DFT results

Compound & Symmetry & Case & Theory & Remark & Result \\
\hline
Nd-doped m-HfO$_{2}$ (P21/c), 6.25 cat% Nd, with 1.56% compensating O vacancies & - & film constrained in plane to the (001) net of the polar phase, biaxially strained by -2%, own lowest-energy orientation, alloy modeled by one Hf$_{30}$Nd$_{2}$O$_{63}$ SQS & DFT (LDA) & not checked against measurements & shortest edge of the pseudocubic cell 4.900 Å; middle edge of the pseudocubic cell 5.102 Å; longest edge of the pseudocubic cell 5.303 Å \\
a-InGaZnO$_{4}$ obtained at a quenching rate of 270 K ps⁻¹ & - & O atom (of a hydroxyl; neighbours Ga at 1.87 Å (which has 4 O), Zn at 2.09 Å (5 O), Ga at 2.29 Å (5 O); H at 0.980 Å; 0.98 Å from the defect) at interstitial H (charge -1; as a hydroxyl; nearest metals Ga at 2.3 Å, Ga at 2.3 Å, Zn at 2.4 Å, Zn at 2.5 Å and In at 3.2 Å) & DFT (r2SCAN) & such values missed their lab check; a learned potential made the glass; metals trap two of the electrons, and in HSE06 such forms are almost never as stable as charge +1; includes a lasting rearrangement of the glass & quadrupole coupling C_Q of ¹⁷O -4.73 MHz; field-gradient asymmetry η 0.79 \\
α-SnO & P4/nmm & Sc on Sn's site, in the growth that favours it most, with chemical potentials relative to the elements of -5.4 eV for Sc and 0 eV for Sn & r2SCAN+rVV10 with HSE06 band edges + a hydrogenic model with r2SCAN's band mass & an unsure finite-size correction; not checked against measurements & formation energy with Fermi level at valence band top (charge 0) 2.01 eV \\
m-HfO$_{2}$ & - & $\mathrm{N_{O}}$-$\mathrm{Al_{Hf}}$, charge +3, at a 3-fold site of O, C1 symmetry, local vibrational mode: the 2nd highest of 2, an asymmetric O-N-O stretch & RPBE at r2SCAN's lattice & its lab check passed, but had no case like this & harmonic wavenumber 938 cm-1 \\